DFT results

The reaction O-SiMeCl2* + NH3 → O-SiMeCl(NH2)* + HCl (co-reactant's ligand exchange; following O-H* + SiMeCl3 → O-SiMeCl2* + HCl; the grafted Si is bonded to one O of the surface) on α-cristobalite SiO2(101) with 4.9 single silanols per nm² (1.63 nm² cell) was studied in transition-state theory on HSE06-D3(BJ)//r²SCAN+rVV10 (remark: r2SCAN+rVV10 missed its lab check on barriers; the products lie above the transition state), where its log10 of the rate constant (s⁻¹) for reaction from the adsorbed state at 300 °C equals 3.7 and its log10 of the rate constant (s⁻¹) for reaction from the adsorbed state at 400 °C equals 4.7. The etch step (*N)2(*NH)SiH + HF(g) + NH3(g) → (*N)2SiHF···*NH2 + NH3(g) (HF adding across the Si-N back bond (to *NH), with NH3 as the proton's relay) on β-Si3N4(0001) with 6.0 Si-H and 6.0 NH per nm² (1.50 nm² cell) was studied in transition-state theory on HSE06-D3(BJ)//r²SCAN+rVV10 with a ωB97M-V cluster correction (remark: r2SCAN+rVV10 missed its lab check on barriers), where its log10 of the rate constant in s⁻¹ for reaction from the adsorbed state at 25 °C equals -8.0, its log10 of the rate constant in s⁻¹ for reaction from the adsorbed state at 250 °C equals 0.2 and its log10 of the rate constant in s⁻¹ for reaction from the adsorbed state at 600 °C equals 4.5.